Co3Ga2Mn(0 1 0) surface (Cmmm, no. 65) (17.8 Å thick layer) was studied in GGA-PBEsol, where its density of states N(E) averaged over approximately EF ± 0.2 eV equals 0.600 states/eV per atom, its spin polarisation near the Fermi level equals 34.51 % and its maximum local spin moment equals 2.800 μB.
AlSbTi4(1 1 0) surface (C2/m, no. 12) (6.8 Å thick layer) was studied in HSE06, where its density of states N(E) averaged over approximately EF ± 0.2 eV equals 0.625 states/eV per atom.
The (10-10) surface of Sc6Sn2Si (P-62m) (19.9 Å film) was studied in r²SCAN, where its density of states N(E) averaged over approximately EF ± 0.2 eV equals 1.274 states/eV per atom.
Within r2SCAN+SOC, Ru2WZn(1 1 0) surface (Fm-3m, no. 225) (6.4 Å thick layer) (remark: doubtful) is found to have a density of states N(E) averaged over approximately EF ± 0.2 eV of 0.828 states/eV per atom.
Within r²SCAN, In2PtSc(1 0 0) surface (I4/mmm, no. 139) (11.2 Å thick layer) is found to have a density of states N(E) averaged over approximately EF ± 0.2 eV of 0.509 states/eV per atom.
Within mBEEF, Al2CoNi2 (I4/mmm, no. 139) (remark: doubtful) is found to have a density of states N(E) averaged over approximately EF ± 0.2 eV of 0.468 states/eV per atom.
Within PBEsol+SOC, Bi2Li3Nd (P-3m1, no. 164) is found to have a density of states N(E) averaged over approximately EF ± 0.2 eV of 0.790 states/eV per atom, a maximum local spin moment of 3.090 μB and a maximum on-site orbital magnetic moment (absolute value) of 2.156 μB.
AsFeK(1 0 0) surface (P4/nmm, no. 129) (7.7 Å thick layer) was studied in GGA-PBEsol, where its density of states N(E) averaged over approximately EF ± 0.2 eV equals 0.712 states/eV per atom, its spin polarisation near the Fermi level equals -18.46 % and its maximum local spin moment equals 1.808 μB.
Ag2Cu3In(0 1 0) surface (Cm, no. 8) (9.1 Å thick layer) was studied in HSE06, where its density of states N(E) averaged over approximately EF ± 0.2 eV equals 0.322 states/eV per atom.
PdSe2Sn (R-3m, no. 166) was studied in GGA-PBEsol, where its density of states N(E) averaged over approximately EF ± 0.2 eV equals 0.570 states/eV per atom, its ⟨vF⟩ equals 7.305 10⁵ m/s, its modulus of rigidity (Hill average) equals 30.49 GPa, its modulus of elasticity (Hill average) equals 81.64 GPa, its C11 equals 125.6 GPa and its C12 equals 62.56 GPa.
Co2Ga2Y (I4/mmm, no. 139) was studied in r²SCAN, where its density of states N(E) averaged over approximately EF ± 0.2 eV equals 0.496 states/eV per atom, its modulus of rigidity (Hill average) equals 56.23 GPa, its modulus of elasticity (Hill average) equals 146.4 GPa, its C11 equals 194.7 GPa, its C12 equals 88.62 GPa and its C13 equals 89.50 GPa.
The (100) surface of CaRh2Ge2 (P4/nmm) (6.3 Å film) was studied in r²SCAN, where its density of states N(E) averaged over approximately EF ± 0.2 eV equals 0.509 states/eV per atom.
Within GGA-PBEsol, the (010) surface of Ru2Co3Ni2 (Cm) (5.3 Å film) is found to have a density of states N(E) averaged over approximately EF ± 0.2 eV of 1.821 states/eV per atom, a spin polarisation near the Fermi level of -21.62 % and a maximum local spin moment of 1.641 μB.
BNZr2(0 0 1) surface (Cmcm, no. 63) (8.0 Å thick layer) was studied in HSE06, where its density of states N(E) averaged over approximately EF ± 0.2 eV equals 0.461 states/eV per atom.
Nb2Ta(0 0 1) surface (I4/mmm, no. 139) (9.8 Å thick layer) was studied in GGA-PBEsol, where its density of states N(E) averaged over approximately EF ± 0.2 eV equals 1.048 states/eV per atom.
Within r²SCAN, Ga3V(1 0 0) surface (I4/mmm, no. 139) (3.7 Å thick layer) is found to have a density of states N(E) averaged over approximately EF ± 0.2 eV of 0.643 states/eV per atom and a maximum local spin moment of 2.476 μB.
Within r²SCAN, Ru4Ti3W (R-3m, no. 166) is found to have a density of states N(E) averaged over approximately EF ± 0.2 eV of 1.010 states/eV per atom.
Mo3Nb2Ta(1 1 0) surface (Amm2, no. 38) (7.8 Å thick layer) was studied in optB88-vdW, where its density of states N(E) averaged over approximately EF ± 0.2 eV equals 0.890 states/eV per atom.
CuPd3Zn(0 0 1) surface (Cmcm, no. 63) (6.1 Å thick layer) was studied in HISS, where its density of states N(E) averaged over approximately EF ± 0.2 eV equals 0.199 states/eV per atom.
Within LDA, Ga2Pt2Rh(10-11) surface (P-3m1, no. 164) (8.8 Å thick layer) is found to have a density of states N(E) averaged over approximately EF ± 0.2 eV of 0.506 states/eV per atom.
TaTi2 (P6/mmm, no. 191) was studied in r²SCAN, where its density of states N(E) averaged over approximately EF ± 0.2 eV equals 1.224 states/eV per atom and its ⟨vF⟩ equals 2.932 10⁵ m/s.
IrK2O4 (C2/m, no. 12) was studied in LDA, where its density of states N(E) averaged over approximately EF ± 0.2 eV equals 0.702 states/eV per atom.
A (110) surface slab of Hf3Pd2Ru (thickness ~9 Å, Pt replacing the outermost Pd atoms) was studied in HSE06, where its density of states N(E) averaged over approximately EF ± 0.2 eV equals 0.623 states/eV per atom.
A (110) surface slab of CoGaGe (roughly 10 angstroms thick, using the ordered phase's crystallographic axes, outermost cobalt atoms replaced by iron) was studied in GGA-PBEsol, where its density of states N(E) averaged over approximately EF ± 0.2 eV equals 0.784 states/eV per atom, its spin polarisation near the Fermi level equals -25.75 % and its maximum local spin moment equals 1.693 μB.
AlRhRuSi(1 1 0) surface (F-43m, no. 216) (8.3 Å thick layer) was studied in HSE06, where its density of states N(E) averaged over approximately EF ± 0.2 eV equals 0.318 states/eV per atom.
Within vdW-DF2, Co2Cu2Ni(10-11) surface (R-3m, no. 166) (6.4 Å thick layer) is found to have a density of states N(E) averaged over approximately EF ± 0.2 eV of 1.020 states/eV per atom, a spin polarisation near the Fermi level of -70.37 % and a maximum local spin moment of 1.868 μB.
Co2Mo3RuSi3(11-20) surface (P3m1, no. 156) (5.9 Å thick layer) was studied in HSE06, where its density of states N(E) averaged over approximately EF ± 0.2 eV equals 0.415 states/eV per atom.
The (100) surface of Ti3Sn2N5 (C2/m) (20.0 Å film) was studied in GGA-PBEsol, where its density of states N(E) averaged over approximately EF ± 0.2 eV equals 0.256 states/eV per atom.
GeZr2 (I4/mcm, no. 140) was studied in GGA-PBEsol, where its density of states N(E) averaged over approximately EF ± 0.2 eV equals 0.544 states/eV per atom, its modulus of rigidity (Hill average) equals 89.96 GPa, its modulus of elasticity (Hill average) equals 219.5 GPa, its C11 equals 228.7 GPa, its C12 equals 74.83 GPa and its C13 equals 80.58 GPa.
The (100) surface of ScPd2In7 (I4/mmm) (9.0 Å film) was studied in BEEF-vdW (remark: doubtful), where its density of states N(E) averaged over approximately EF ± 0.2 eV equals 0.633 states/eV per atom.
Within HSE12s, Au2Ga2SnSr (P-3m1, no. 164) is found to have a density of states N(E) averaged over approximately EF ± 0.2 eV of 0.314 states/eV per atom.
ErOs2Si2 (I4/mmm, no. 139) was studied in r²SCAN, where its density of states N(E) averaged over approximately EF ± 0.2 eV equals 1.044 states/eV per atom, its spin polarisation near the Fermi level equals -49.48 % and its maximum local spin moment equals 2.865 μB. Measurements on it find an ordered moment of 8.24 μB (for Er).